optB86b-vdW on r2SCAN geometries gives Y diffusion by exchange with a vacancy in ruthenium monoaluminide (Pm-3m, No. 221) (substitutional on the Al site, paired with V_Al) (remark: not checked against measurements; a structure wasn't relaxed in its final electronic state; an upper bound; activation energies built on it missed their lab check) a migration barrier in all three dimensions of 3.32 eV and a peak energy of the highest impurity–vacancy exchange step, measured from the most strongly bound impurity–vacancy pair of 2.45 eV. transition-state theory on rev-vdW-DF2 with r2SCAN+rVV10's prefactor gives Ti adatom on bare WC(0001), W-terminated (remark: the same calculation in r2SCAN+rVV10 missed its lab check on barriers) an adatom hop rate per path along the easy diffusion direction at 25 °C of 1.9e+10 s⁻¹ and an adatom hop rate per path along the easy diffusion direction at 100 °C of 5.1e+10 s⁻¹. DD-RSH-CAM predicts that B on Ga's site in wurtzite GaN (P63mc) has a shortest B–N bond length, q = +1 of 1.52 Å and an off-centre displacement of the B atom at charge +1 of 0.50 Å. DFT-HSE06 predicts that a near-interface Si vacancy in Al2O3/Si(001) (Si side of interface 1 (upper Si(001) face adjoining Al2O3), depth 8.6 Å, site with 4 Si neighbors) (remark: one site in one model; shallow levels aren't counted; a nearby site is lower; a lower state of another sort isn't counted; the defect moves or rebonds away from this site) has a charge state of lowest formation energy with EF at the silicon valence band edge of 1 e and a stable charge state at the Si CBM of -2 e. rev-vdW-DF2//r2SCAN+rVV10 predicts that the etch step *NH + HI(g) → I (on 1 Al) + *NH-H (HI splitting its H-I bond) on AlN(10-10), with one F on each top Al and one H on each top N (0.93 nm² cell) (remark: not checked against measurements) has an Ea (from the adsorbed state) of 2.39 eV, a TS energy relative to isolated reactants of 2.01 eV, an Ea,rev of 0.14 eV and an Ea,overall (largest value of later-state energy minus earlier-state energy) of 2.39 eV. DFT-r2SCAN predicts that Au at an interstitial site in α-tellurium(IV) oxide has a shortest Au–O bond length, q = +3 of 1.98 Å, a shortest Au–O bond length, q = +2 of 2.03 Å, a shortest Au–O bond length, q = +1 of 1.99 Å and a shortest Au–O bond length, q = -1 of 2.10 Å. TASK on r2SCAN geometries gives AlN (P63mc) at a doping level of 3.0×10²¹ cm⁻³ (6.25% substitution of Al by Ge) (periodically doped with neutral impurities, r2SCAN cell parameters from before doping, excluding SOC) (remark: not checked against measurements; its carriers are neither clearly free nor bound) a magnetic moment per impurity atom of 0.61 Bohr magnetons, a spin magnetic moment at the Ge site of 0.21 Bohr magnetons and a magnetization on the sites adjacent to Ge of 0.26 Bohr magnetons. transition-state theory on rev-vdW-DF2 predicts that a single Ge adatom on θ-TaN(0001), with a full layer of NH in the places of the next N (remark: the same calculation in r2SCAN+rVV10 missed its lab check on barriers; an idealized termination) has an adatom hop rate per path along the easy diffusion direction at 25 °C of 200000 s⁻¹, an adatom hop rate per path along the easy diffusion direction at 100 °C of 6e+06 s⁻¹, an adatom hop rate per path along the easy diffusion direction at 250 °C of 2.9e+08 s⁻¹ and an adatom hop rate per path along the easy diffusion direction at 400 °C of 2.5e+09 s⁻¹. rev-vdW-DF2 gives the reaction Ru(dmbd)(CO)3* + O* → Ru(dmbd)(CO)2* + CO2* on Ru(10-15) (dmbd: 2,3-dimethylbutadiene) (remark: this method missed its lab check; the barrier may be far too high, as the path may not begin at the reactant's lowest pose; only an estimate, as no saddle converged) an activation energy relative to the separately adsorbed reactants of 1.41 eV. DFT-r2SCAN gives V segregated at the Σ5 (210)[001] symmetric tilt grain boundary in fcc Cu (1 solute atom per 0.86 nm²) (remark: not checked against measurements) a surface segregation energy from a substitutional site in bulk Cu, solute at its most stable site on either fracture surface (negative if bound) of -0.21 eV. rev-vdW-DF2 predicts that the band of the C-C stretch of CH3 bonded to C (mixed with the N-C stretch of CH2 bonded to C and N; the lower in wavenumber of 2 such; one mode per cell) at the reacting site before the step (O)2Hf(NEtMe)2* + H2O → (O)2Hf(NEtMe)(OH)* + HNEtMe (earlier: Hf(NEtMe)4 binds at O-H and loses NEtMe as HNEtMe, then the grafted group loses NEtMe as HNEtMe to another O-H) on amorphous SiO2 with 4.1 OH/nm² (slab model with a cell area of 1.5 nm²) (remark: not checked against measurements; one small patch, and a learned potential made the glass) has an absolute IR intensity A per cell (E-field perpendicular to the surface) of 1.4 km/mol. r2SCAN + one-dimensional multiphonon theory with HSE06 coupling gives a Sc-for-Si substitution complexed with H at an interstitial site in 4H-carborundum (P63mc, No. 186) (quasi-cubic (k) Si site, total magnetic moment 1 μB for q = -1 and 0 μB for q = -2, metastable configuration for q = -1) (remark: one charge is never the lowest (negative U); such values missed their lab check badly, and real capture can be far faster) an electron capture cross section by direct multiphonon emission at 300 K for the defect in charge state -1 of 3.9e-21 cm². RPBE gives diffusion of the interstitial H along the coincidence interface of C54 TiSi2(001) with Ru(0001) (matched at 1:3 surface cells, rotated by 29.9°, Ru strained by 2% and 1.4%, with a the shortest axis and c the longest) (remark: the same calculation in r2SCAN missed its lab check; an idealized interface; the defect probably lies lower away from the interface) an energy change on moving the defect from bulk TiSi2 to the boundary (negative if energetically favourable) of -0.11 eV. PBE0-D3(BJ)/SMD//B3LYP-D4 with no outer waters predicts that the conversion of aqueous [La(H3SiO4)(H2O)7]²⁺ to [La(H3SiO4)2(H2O)6]⁺ by uptake of H3SiO4⁻ and loss of H2O (ligand, in any protonation state: silicate) (remark: the same calculation in ωB97M-V/SMD missed its lab check; the method's mean absolute error on like measurements is 10.0 log units) has a lg K for complex formation at 25 °C of 8.7. DFT-r2SCAN predicts that an O atom (bonded to 2 Ga and 1 Zn at 1.81 to 2.03 Å) in amorphous Ga-Zn oxide (Ga:Zn = 1:1) (defect-free, quenched sample 5) (remark: such values missed their lab check; a learned potential made the glass) has a ¹⁷O quadrupole coupling constant (C_Q) of 5.23 MHz and an asymmetry parameter η of the electric field gradient tensor of 0.71. DFT-r2SCAN gives a Ga atom (bonded to 4 O; 3.91 Å from the defect) at an O vacancy (charge +2; the missing O was bonded to 3 Ga; nearest metals Ga at 1.9 Å, Ga at 2.8 Å, Ga at 2.9 Å, Ga at 3.1 Å and Ga at 3.6 Å) in amorphous Ga-Zn oxide (Ga:Zn = 5:1) (remark: not checked against measurements; a learned potential made the glass; includes a lasting rearrangement of the glass; without the cell's charged background, about 0.2 eV higher per unit of positive charge; with the core hole its sign may differ) an initial-state Ga 1s core-level binding energy shift relative to the Ga average in the defect-free film of -0.12 eV and a Ga 1s BE shift (initial state only, same atom, defective minus pristine) of -0.12 eV. r2SCAN+rVV10//rev-vdW-DF2 gives the reaction Al(CH3CH(CH2)CH3)2(Cp)* → Al(CH3CH(CH2)CH3)(Cp)* + CH3CH(CH2)CH3* on Al/Cu-terminated θ-CuAl2(101) (remark: this method puts whole depositions too far uphill) a ΔE_rxn (species adsorbed separately) of -0.30 eV. CCSD(T)//ωB97X-D3(BJ) predicts that the gas-phase reaction WF3I3 + HI → WF2I4 + HF (remark: the same calculation in ωB97M-V missed its lab check on transition metals' reaction enthalpies) has a ΔHr(T = 298 K) of 11.7 kJ/mol. rev-vdW-DF2 gives the transition state of nitrogen in-diffusion at the scandium-terminated ScSi(010) surface (axes c < a < b, the most weakly bound atom of an adsorbed layer of 5.2 N atoms/nm² (3 per cell), with the others left on the surface, between its most stable site on the surface and that up to 2.15 Å deep) a largest shift in a host atom's position caused by all nitrogen atoms in the cell of 0.68 Å and a lattice distortion energy of the host per cell, induced by all N atoms together of 1.51 eV. HISS gives Sn_Ga near the a-HfO2/a-InGa3Zn2O8 interface (6.3 Å into the amorphous InGa3Zn2O8 from interface 1, at a site bonded to 5 O, Fermi level at the VBM of amorphous InGa3Zn2O8, against grey Sn and α-Ga) (remark: one site in one model; a hybrid's energy for a metal is a doubtful reference; not checked against measurements) a formation energy of the +1 charge state of -1.94 eV. LAK on r2SCAN geometries gives an O atom (bonded to 4 In; 2.47 Å from the defect) at interstitial H (charge +1; as a hydroxyl; nearest metals In at 2.5 Å, In at 2.6 Å, In at 2.6 Å, In at 2.8 Å and In at 3.1 Å) in amorphous InGaZnO_x (In/Ga/Zn molar ratio 10/1/1) (remark: such values missed their lab check; a learned potential made the glass; includes a lasting rearrangement of the glass) a ¹⁷O quadrupole coupling constant (C_Q) of 3.20 MHz. DFT-r2SCAN gives a Zn atom (with a share of the trapped electrons; neighbours O at 1.99, 2.06 and 2.17 Å; nearest metal Zn at 2.43 Å; 1.6 Å from the defect) at an O vacancy with one H 2.4 Å away (charge -1; as H on metal; the missing O was bonded to 1 In and 2 Zn; the metals nearest to the vacant site are Zn at 1.5 Å, Zn at 1.6 Å, In at 2.4 Å, Zn at 2.8 Å and Zn at 2.9 Å) in amorphous InGaZnO_x (In/Ga/Zn molar ratio 5/1/6) (remark: such values missed their lab check; a learned potential made the glass; it may ionize in a larger cell; metals trap two of the electrons, and in HSE06 such forms are almost never as stable as charge +1) a ⁶⁷Zn quadrupolar coupling constant C_Q of -23.1 MHz and an asymmetry parameter η of the electric field gradient tensor of 0.58. rev-vdW-DF2 gives the band of the O-C stretch of CH3 bonded to O (2 modes per cell) at the reacting site after the step N-H* + SiPh(OMe)3 → N-SiPh(OMe)2* + MeOH on β-Si3N4(0001) with 6.0 NH2 and 6.0 NH per nm² (1.5 nm² cell) (remark: the product may have lower forms) a ⟨d⟩ of the stretching bonds of 1.430 Å. DFT-HSE06 predicts that substitutional Bi complexed with substitutional C in germanium (spin magnetic moments of 0 and 1 μB in charge states +1 and 0, respectively) (remark: such values missed their lab check) has a reorganisation energy λ for q = +1, starting at the q = 0 equilibrium geometry of 0.33 eV, a mean number of phonons emitted (Huang–Rhys factor) on relaxing in charge state +1 from the charge 0 geometry of 17, a ħΩ (charge +1, +1/0 configuration coordinate) of 19 meV and a ħΩ (charge 0, +1/0 configuration coordinate) of 12 meV.